DFT results

rock-salt ScP (Fm-3m) / PET-OMAD-S (machine-learned potential) / relative energy E_rel vs. the NiAs-type polymorph -148.2 meV atom⁻¹
zinc-blende CdSe (F4̄3m) / MACE-MPA-0 (machine-learned potential) (remark: doubtful: it includes the strain energy of another functional's geometry) / relative energy E_rel vs. the NiAs-type polymorph -175.9 meV atom⁻¹